Computed values

At the r2SCAN meta-GGA level, a (010)-oriented monoclinic As2W surface in C2/m, monoclinic (slab thickness = 4.9 Å) shows an average nearest-neighbor distance of 2.513 Å, a film thickness (nucleus to nucleus) of 3.714 Å and a minimum interatomic distance of 2.411 Å.
At the r2SCAN meta-GGA level, a (100)-oriented tetragonal GaIr2SiY surface in P4/nmm, tetragonal (slab thickness = 10.2 Å) shows a calculated band gap Eg of 0.0 eV.
According to r2SCAN meta-GGA, Al_In in TiAl3-type InPd3 in I4/mmm, tetragonal (1 out of 8) has a density of states within about 0.4 eV of the Fermi energy of 0.481 states/eV per atom.
At the AM05 level, HfOsAs in P31m shows a density of states within about 0.4 eV of the Fermi energy of 0.454 states/eV per atom.
At the r2SCAN meta-GGA level, Mn_In in Ni3Sn-type InTi3 (1 out of 6) (remark: doubtful: the cells may be in different spin or electronic states, so their differences needn't come from the stated change) shows a lattice constant a of 5.866 Å, a c lattice constant of 4.806 Å, a ⟨dNN⟩ (dopant site, 12-fold coordination) of 2.887 Å and a relative change in volume per atom of -0.427 %.
According to HSE06 hybrid DFT, InGaAl6Sb8 in Cm has a calculated band gap Eg of 1.2 eV.
According to GGA-PBEsol, tetragonal Ir5Ta4Zn in P4/mmm, tetragonal has a bulk elastic modulus of 280 GPa.
According to DFT-LDA, Sc_Zr in a sheet of Se2Te2TiZr (1 out of 12) (remark: doubtful) has an electron work function of 5.0 eV.
According to r²SCAN+SOC, a neutral Rh vacancy (site 2 of 3) in Y4Rh3Pd in P4/mmm (32-atom cell, from the pure elements) (remark: doubtful: it includes the strain energy of another functional's geometry) has an energy of formation of 1.8 eV.
At the GGA-PBEsol level, a (101)-oriented tetragonal Co3FeGa2 surface in P4/mmm, tetragonal (slab thickness = 10.8 Å) shows an electron work function of 4.3 eV.
According to HSE06+D3, a sheet of RhTeBr in P21/m (1 layer) has an IP of 6.5 eV.
According to r²SCAN+D3(BJ), monoclinic AlB3N2P2 in Cm, monoclinic has a median photon energy of the optical transitions of 6.247 eV.
According to optPBE-vdW, orthorhombic CoMo5Ta6 in Immm, orthorhombic (remark: doubtful: it includes the strain energy of another functional's geometry) has a heat of formation of -0.2 eV/atom.
According to vdW-DF2, Cu_Ni^0 in orthorhombic Cu5NiPt2 in Pbam, orthorhombic (supercell of 32 atoms) has a density of states within about 0.4 eV of the Fermi energy of 0.634 states/eV per atom.
According to r2SCAN meta-GGA, Bi_Te (site 1 of 2) in rhombohedral InSbTe2 in R3m, rhombohedral (1 out of 14) (remark: doubtful) has a substitution energy of 0.6 eV.
According to HSE06 hybrid DFT, a (100)-oriented tetragonal CdCu2S4Si surface in I-42m, tetragonal (slab thickness = 13.5 Å) has an IP of 6.7 eV.
At the GGA-PBEsol level, rhombohedral GaRu2Sc4Zn in R-3m, rhombohedral shows a softest optical mode frequency at q = 0 (negative if unstable) of 79.50 cm-1.
At the r²SCAN+D3(BJ)-ATM level, V_F^0 (site 2 of 3) in triclinic CuF6Ge in P-1, triclinic (relative to the pure elements, supercell of 32 atoms) shows an energy of formation of 3.9 eV.
According to GGA-PBEsol, a (100)-oriented orthorhombic CrErO3 surface (slab thickness = 5.5 Å) has a surface formation energy of 1.5 J/m².
At the PBEsol+SOC level, Lu_Sr in monoclinic CaN4Sr in C2, monoclinic (1 out of 4) shows a density of states within about 0.4 eV of the Fermi energy of 0.420 states/eV per atom.
According to DFT-LDA, a (110)-oriented tetragonal Bi2MgNi2Zr surface in I-42d, tetragonal (slab thickness = 4.4 Å) (remark: doubtful: it includes the strain energy of another functional's geometry) has a surface formation energy of 1.3 J/m².
At the DFT-LDA level, a (010)-oriented orthorhombic CuFe2S3 surface in Pnma, orthorhombic (slab thickness = 9.6 Å) (remark: doubtful: it includes the strain energy of another functional's geometry) shows a surface formation energy of 1.0 J/m².
According to r2SCAN meta-GGA, a (11-20)-oriented trigonal Cl6InMgV surface in P312, trigonal (slab thickness = 9.5 Å) has a conduction band minimum below the vacuum level of 5.7 eV.
At the DFT-LDA level, monoclinic SSc4Se3Te2 in Cm, monoclinic (remark: doubtful: it includes the strain energy of another functional's geometry) shows a mixing energy relative to Sc2Se2Te and Sc2S2Te in the R3m structure of 4.198 meV per atom.